Calculated properties

monoclinic Fe2K4O5 (P21/c) by r2SCAN+U and HSE06 -> position of the strongest infrared absorption band 568 cm^-1, integrated IR intensity (strongest peak) 1113 km/mol, combined IR intensity of all vibrational modes 5477 km/mol, highest infrared-active longitudinal optical mode frequency 715 cm^-1
stannite SnZnAg2S4 by r2SCAN meta-GGA -> average static dielectric constant 9.8, average polar optical phonon energy ħω_po 34 meV, average phonon energy ⟨ħω⟩ 22 meV
tetragonal VTaO5 (P4/n), electrons in the conduction band by HSE06 + SOC -> maximum PF/τ at 300 K 11 ×10¹⁰ W/(m K² s), maximum PF/τ at 600 K 26 ×10¹⁰ W/(m K² s), maximum PF/τ at 900 K 40 ×10¹⁰ W/(m K² s)
K2NiAs2 (Cmcm) by r2SCAN and r2SCAN+rVV10 -> static εr 12.3
orthorhombic Mn2O3F (Amm2) by r2SCAN+U -> phonon cut-off frequency ν_max 828 cm^-1, zone-center wavenumber νLO of the highest longitudinal mode 811 cm^-1, average phonon wavenumber 387 cm^-1, Debye temp. (from avg. phonon frequency) 742 K, maximum phonon gap width Δω_max 13 cm^-1, ZPE 72.0 meV atom⁻¹
perovskite CaRbH3, electrons in the conduction band by r2SCAN + SOC -> Seebeck coefficient α for a doping density of 1e+18/cm³ at 900 K -650 uV/K, Seebeck coefficient α for a doping density of 1e+19/cm³ at 900 K -452 uV/K, Seebeck coefficient α for a doping density of 1e+20/cm³ at 900 K -258 uV/K, Seebeck coefficient α for a doping density of 1e+21/cm³ at 900 K -97 uV/K
cubic Al7Sr6O16 (I-43d) by r2SCAN meta-GGA -> root-mean-square displacement of Sr along one axis at 298 K 0.085 Å, root-mean-square displacement of Al along one axis at 298 K 0.068 Å, root-mean-square displacement of O along one axis at 298 K 0.088 Å
BiMgVO5 (P21/c), at 600 K by r2SCAN meta-GGA -> κph 1.7 W/mK, lattice thermal conductivity κl in the absence of isotopic disorder 1.7 W/mK, κL at 100 nm grain size 1.4 W/mK, lattice thermal diffusivity 0.63 mm²/s, isochoric volumetric heat capacity 2.73 MJ/(m³ K), heat-capacity-weighted phonon–phonon linewidth in per cent of frequency 6.4
cubic Ca4P6N12S (I-43m), hole carriers by HSE06 + SOC -> maximum PF/τ at 300 K 17 ×10¹⁰ W/(m K² s), maximum PF/τ at 600 K 29 ×10¹⁰ W/(m K² s), maximum PF/τ at 900 K 33 ×10¹⁰ W/(m K² s)
beta-BeI2, calculated at 600 K by r2SCAN+rVV10 -> median mean free path (MFP) of heat-conducting phonons 12 nm, median group velocity vg of the heat carriers 1.4 km s⁻¹, median lifetime of heat-carrying phonons 8.1 ps
triclinic Tl2Ni(H2P2O7)2·2H2O (P-1), calculated at 300 K by r2SCAN+U+rVV10 -> phononic part of the thermal conductivity for heat flow along the crystallographic a axis 1.1 W/mK, κph ∥ b 0.85 W/mK, κ_lat (c axis) 1.0 W/mK
rhombohedral PtNiO3 (R-3) by r2SCAN+U -> root-mean-square displacement of Ni along one axis at 0 K 0.038 Å, root-mean-square displacement of Pt along one axis at 0 K 0.024 Å, root-mean-square displacement of O along one axis at 0 K 0.050 Å
hexagonal Pb5P3O12Br (P63/m) by r2SCAN meta-GGA -> average high-frequency dielectric constant ε∞ 4.19
triclinic Bi2Ca2O5 (P-1) by r2SCAN meta-GGA -> average volume per atom 16.6 A^3/atom
ZnBeS2 (Pmn21) by r2SCAN meta-GGA -> powder d_eff 4.76 pm/V, max. d_SHG (all polarizations parallel) 6.91 pm/V, Miller's ratio 0.064 pm/V
orthorhombic LaSi3N5 (P212121) by r2SCAN meta-GGA (remark: signs depend on the cell's orientation) -> SHG tensor component d14 -2.93 pm/V